First-principles data

cubic VN(100)/trigonal Ge2Sb2Te5(0001) junction
functional: r²SCAN+rVV10
d_min (film–substrate): 3.09 Å
interfacial dipole shift: -0.525 eV

Fm-3m CoSi2(110) on I4/mmm Ba2SnO4(001)
functional: r²SCAN+rVV10 with HSE06 band edges
remark: this method failed a lab check: a barrier's change between two metals on one substrate
Ec − EF at the interface: 2.29 eV
EF − Ev at the interface: 2.13 eV

cubic Al(100)/orthorhombic Ca3Ti2O7(100) junction
functional: r²SCAN+rVV10
remark: this method failed a lab check: work of separation
ideal work of separation (W_sep): 1.53 J/m2

cubic LiI(100)/tetragonal SnO2(100) interface, lattice match 3
functional: r²SCAN+rVV10 with HSE06 band edges
Ev(LiI) - Ev(SnO2): 2.45 eV
Ec(LiI) - Ec(SnO2): 4.56 eV

film of cubic LuMg(111) on hexagonal MoTe2(0001)
functional: r²SCAN+rVV10 with HSE06 band edges
remark: this method failed a lab check: a barrier's change between two metals on one substrate
Ec − EF at the interface: 0.360 eV
EF − Ev at the interface: 0.848 eV

cubic ZnGa2O4(110)/monoclinic Pb2O3(10-1) interface
functional: r²SCAN+rVV10 with HSE06 band edges
Ev(ZnGa2O4) - Ev(Pb2O3): -0.718 eV
Ec(ZnGa2O4) - Ec(Pb2O3): 1.71 eV

Cu3GeTe4 (213) [No. 121]
functional: r²SCAN+rVV10
γ_surf: 0.6 J/m2

orthorhombic LaGaO3(110)/TiO2(101) (P42/mnm) interface
functional: r²SCAN+rVV10 with HSE06 band edges
Ev(LaGaO3) - Ev(TiO2): -0.707 eV
Ec(LaGaO3) - Ec(TiO2): 1.42 eV